First-principles data

Cu3InSb2 in Cmcm | DFT (PBEsol) | density of electronic states g(E) within roughly 0.4 eV on either side of the Fermi level: 0.367 states/eV per atom
ordered Cd0.2Hg0.6Mg0.2Te in R3m, P = 3 GPa | HSE06 hybrid DFT | relative volume change: -6.279 %
Mo3S7SeV in P3m1, in the unit cell of TaMo3S7Se | r2SCAN meta-GGA | net magnetic moment μ: 0.08 μB per atom
YScTe in P4/nmm | SG4 | bulk modulus B_0: 75 GPa
Cd4HgSe5 in I-4 | SCAN+rVV10 | electron effective mass m*: 0.05 mₑ
SnW3Se8 in Imm2 | r²SCAN+D3(BJ) | heat of formation: -0.35 eV/atom
Al4FeIr2 in I4/mmm, in the unit cell of FeCo2Al4 | vdW-DF | net magnetic moment μ: 0.00 μB per atom
BiFeO6Pb2 in Fm-3m | DFT-LDA | net magnetic moment μ: 0.40 μB per atom
AlCoCu in I4mm, P = 8 GPa | DFT-LDA | calculated band-gap energy: 0.00 eV
Ag3Br3Cs2I2 in C2/m | MVS | electron effective mass m*: 0.36 mₑ
Br2Cl4Cs2Te in I4/mmm | vdW-DF3-opt1 | atomic volume: 31.9 Å^3/atom
Cu2Mn in Cmcm | AM05 | net magnetic moment μ: 1.26 μB per atom